Q: What does r2SCAN meta-GGA give for a defect pair of an O interstitial defect and an O interstitial defect in beta-silicon nitride (charge -2, on the N site with 3 Si at 1.73 to 1.74 Å, atom: N with 1 N at 1.45 Å and 2 Si at 1.67 to 1.90 Å, part of the defect)?
A: The Bader charge of N (ground state) is -1.45 e.

Task: estimate the r²SCAN on r²SCAN+rVV10 geometries result for an N atom (in N2O; bonded to N, and to C of the surface) of reacted N2O (turned into CH3N2O (with CH3 from the slab, on Si)) on α-cristobalite SiO$_2$(101) with a surface Si–CH$_3$ density of 4.9 nm⁻² (0.61 nm⁻² coverage) (remark: other products may be lower).
Answer: Bader charge of N (ground state) -0.40 e